adsorbate-free c(4×4)β GaAs(001), reaction H2Se(g) → SeH* + H* (dissociative adsorption) at the two atoms of one dimer (bare As and bare As), middle dimer of the dimer group, 1.28 nm² slab cell by r²SCAN+rVV10 => R(Se-As) in the transition-state geometry, new bond 2.83 Å, R(H-As) in the transition-state geometry, new bond 1.57 Å, TS bond length of the Se–H bond that is cleaved 2.24 Å, minimum possible magnitude of the imaginary frequency at the saddle point 462 cm^-1